optB88-vdW//rev-vdW-DF2 predicts that Ta(N(CH3)2)(NH2)* dissociation to Ta(NH2)* + N(CH3)2* on ε-TaN(10-11) (N-terminated) (remark: this method puts whole depositions too far uphill) has a surface reaction energy ΔE, each adsorbate in its own cell of 0.18 eV.
optB88-vdW//rev-vdW-DF2 predicts that α-Ta2C (space group P-3m1) (remark: not checked against measurements) has a Gibbs free energy of formation at 200 °C (harmonic approximation) of -0.611 eV/atom, a Gibbs free energy of formation at 300 °C (harmonic approximation) of -0.606 eV/atom and a Gibbs free energy of formation at 400 °C (harmonic approximation) of -0.601 eV/atom.